Q: What does B2GP-PLYP-D3(BJ)//ωB97X-D3(BJ) give for the process e⁻ + MoCl₅(SH) → MoCl₅ + SH⁻ (dissociative attachment, gas phase) (remark: not checked against measurements)?
A: The thermochemical threshold energy at 0 K is -1.02 eV.

Task: estimate the B2GP-PLYP-D3(BJ)//ωB97X-D3(BJ) result for the dissociative (e,2e) reaction of gas-phase SiH(NH₂)₃ leading to neutral Si(NH₂)₃ and the H⁺ ion (remark: not checked against measurements).
Answer: thermochemical threshold energy at 0 K 17.55 eV